First-principles data

We ran LC-ωPBE-D3(BJ)/SMD//B3LYP-D4 on Si-N bond breaking by F⁻(aq) in SiCN modeled as a SiF3-N(CH3)SiH3 cluster (3 further explicit waters, etchant at 1 mol/L, associative path) (remark: this method missed its lab check; no saddle was found, so a constrained structure stands in for it; in ωB97M-V/SMD it lies below a neighboring minimum, so is no barrier from that side) and found that its Gibbs energy of the first transition state relative to the separated reactants (Si-F forms, 25 °C) is 34.5 kJ/mol.

We ran LC-ωPBE-D3(BJ)/SMD//B3LYP-D4 on the aqueous oxidation of the Si-H bond of SiH2(CH3)-H (a cluster model of hydrogen-rich SiC or SiCO) by HO2⁻ (3 further explicit waters, etchant at 1 mol/L, multistep oxidation) (remark: this method missed its lab check) and found that its Gibbs energy barrier at 25 °C (largest rise from the reactants or any minimum reached first) is 108.7 kJ/mol and its log10 of the Eyring rate per bond in s⁻¹ (25 °C, 1 mol/L of etchant) is -6.3.

We ran r2SCAN+rVV10 on the reaction O-H* + SnCl4 → O-SnCl3* + HCl (first ligand exchange) on amorphous InGaZnO4 surface with 6.9 OH groups per square nanometer (1.16 nm² cell) (remark: not checked against measurements; one patch of a glass that a learned potential made; other bonds change too) and found that its reaction energy (from the separated reactants to the separated products) is -0.74 eV.

We ran HSE06 (partly with r2SCAN force constants) + T-matrix on an In(C) center in 4H-CSi in P63mc (4H polytype, hexagonal (h) C site, charge -1) (remark: not checked against measurements; the defect's scattering is probably a little low; a charged defect's resonance can depend on the cell's size; from a small supercell, whose images affect the defect strongly) and found that its lowest resonant phonon-scattering frequency (sharp or broad, from the scattering phase shifts) is 3.7 THz.